Within LC-ωPBE-D3(BJ)/SMD//B3LYP-D4 with no outer waters, the aqueous conversion of [TeO2(C2H3O2)(OH)3]²⁻ (octahedral, singlet, ligand bound by 1 carboxyl O) to [TeO3(C2H3O2)(OH)]²⁻ (trigonal bipyramidal, singlet, ligand bound by 1 carboxyl O) (balanced by liquid water; ligand, in any protonation state: acetate) (remark: not checked against measurements) is found to have a standard Gibbs energy change at 25 °C of 7.2 kJ/mol. Within CCSD(T)//ωB97X-D3(BJ) (ωB97X-V for some structures), the bimolecular gas-phase exchange WHCl5 + BH3 → WH2Cl4 + BH2Cl (remark: not checked against measurements; its basis overbinds saddles with such heavy atoms, so the barrier is probably too low) is found to have a transition-state enthalpy at 298 K (relative to the separated reactants, singlet path, step 2 of 2) of -64.6 kJ/mol. Within HSE06 on r2SCAN geometries, a Ga atom (bonded to 4 O; 3.49 Å from the defect) at an O vacancy (charge +2; the missing O was bonded to 3 In and 1 Ga; nearest metals In at 2.0 Å, In at 2.1 Å, Ga at 2.3 Å, In at 2.5 Å and Ga at 3.3 Å) in amorphous In-Ga oxide (In:Ga = 1:1) (remark: such values missed their lab check; a learned potential made the glass) is found to have a quadrupole coupling C_Q of ⁷¹Ga of -18.3 MHz. A Ga atom (with a share of the trapped electrons; neighbours O at 1.93, 1.98 and 1.98 Å; nearest metal In at 2.66 Å; 1.83 Å from the defect) at an O vacancy (charge 0; the missing O was bonded to 1 In and 2 Ga; nearest metals In at 1.8 Å, Ga at 1.8 Å, Ga at 3.0 Å, Ga at 3.1 Å and Ga at 3.5 Å) in amorphous In-Ga mixed oxide with a molar In-to-Ga ratio of 1:5 was studied in LAK ΔSCF on r2SCAN geometries (remark: not checked against measurements; a learned potential made the glass), where its core-level Ga 2p binding-energy shift (relative to its element's mean in the defect-free film) equals -0.02 eV. Within r2SCAN+rVV10, a bilayer of GaSe-type Ga2SSe (S-Ga-Ga-Se from the bottom) on PtSe2 midway between AbC AbbA and AbC BccB stacking (site letters run upward, cations lowercase and anions uppercase, layers constrained to equal in-plane lattice constants) (remark: not checked against measurements) is found to have an energy relative to AbC AbbA stacking of 15.88 meV per unit cell, an interlayer spacing between the facing atomic planes of 3.281 Å and an electrostatic potential step (vacuum above minus below) of 311.3 mV. The band of the antisymmetric Hf-N stretch of NH2 bonded to Hf (mixed with the rock of NH2 bonded to Hf; the lower in wavenumber of 2 such; one mode per cell) at the reacting site after the step N-H* + N-Hf(NH2)3* → (N)2Hf(NH2)2* + NH3 (earlier: HfCl4 binds at N-H and loses Cl as HCl, then NH3 replaces the grafted group's Cl with NH2, releasing HCl (three times)) on β-Si3N4(0001) with 6.0 NH2 and 6.0 NH per nm² (1.5 nm² cell) was studied in DFT (PBEsol) (remark: not checked against measurements; the product may have lower forms), where its infrared intensity (per cell, field normal to the surface) equals 14 km/mol. Within ωB97M-V/SMD//B3LYP-D4 with no outer waters, aqueous [Sr(C2HO4)(H2O)6]⁺ (dodecahedral, singlet, ligand bound by 2 carboxyl O, protonated at carboxyl O; ligand, in any protonation state: oxalate) is found to have a lowest Wiberg bond order from Sr to the ligand's carboxyl O of 0.04, a highest Wiberg bond order from Sr to the ligand's carboxyl O of 0.06 and a Wiberg bond order from Sr to water of 0.05. Within PBEsol on rescaled r2SCAN geometries, S_i diffusion in Ta in P42/mnm, no. 136 (remark: not checked against measurements) is found to have a migration barrier for diffusion along [001] (without zero-point energy) of 1.03 eV and a migration barrier for diffusion along [001] (with zero-point energy from r2SCAN) of 1.02 eV. Substitutional B on the Si site adjacent to substitutional Mg on the Si site in 4H-SiC (4H polytype, charge -1, spin 1, on the quasi-cubic site of Si and the quasi-cubic site of Si, about C1 symmetry, nucleus: Mg with 4 C at 2.08 to 2.16 Å, part of the defect, 2.16 Å from the atom with the most spin) was studied in HSE06 hybrid DFT (remark: the ground state is unsure; the isotropic part lacks core polarization), where its isotropic ²⁵Mg hyperfine coupling a equals 2.80 MHz and its axial ²⁵Mg hyperfine coupling b (A∥ = a + 2b) equals 1.77 MHz. The etch step (*NH)2(*O)Si(OH) + H2O(g) → (*NH)2Si(OH)2 + *OH (H2O breaking the Si-O back bond) on a-Si2N2O slab carrying 1.7 NH2, 3.4 OH and 3.4 NH per nm² of surface (reacting Si: initial d(Si-O) = 1.62, 1.66 Å, d(Si-N) = 1.70, 1.73 Å, 1.66 Å bond broken, 1.18 nm² supercell) was studied in r2SCAN+rVV10 (remark: one patch of a glass that a learned potential made; one site of one small amorphous model; the surface is metastable, as it has a lower form), where its calculated gap of the thin slab with its surface states (before the step) equals 4.44 eV and its calculated gap of the thin slab with its surface states (at the transition state) equals 4.34 eV. nitrogen substituting for oxygen near the interface of amorphous Al2O3 on amorphous InGaZn4O7 (0.3 Å into the amorphous Al2O3 from interface 1, at a site bonded to 1 Al + 1 Ga + 2 Zn, Fermi level at the VBM of amorphous InGaZn4O7, against N2 molecules and O2 molecules) was studied in r2SCAN meta-GGA (remark: one site in one model; not checked against measurements), where its formation energy (charge -1) equals 5.14 eV. Within HSE06 hybrid DFT, substitutional Ta on the Zr site adjacent to an O monovacancy in monoclinic ZrO2 (charge-state-specific ground-state geometry) (remark: the supercell may bias an open shell's anisotropy; not checked against measurements) is found to have a transition level above the valence band top at a hydrostatic volume change of -1.5% (0/-1) of 4.919 eV, a transition level above the valence band top at a hydrostatic volume change of +1.5% (0/-1) of 4.913 eV, a transition level above the valence band top at -2% biaxial strain in the (001) plane (0/-1) of 5.113 eV, a transition level above the valence band top at +2% biaxial strain in the (001) plane (0/-1) of 4.776 eV, a transition level above the valence band top at -1% strain under uniaxial stress along [100] (0/-1) of 4.940 eV and a transition level above the valence band top at +1% strain under uniaxial stress along [100] (0/-1) of 4.874 eV.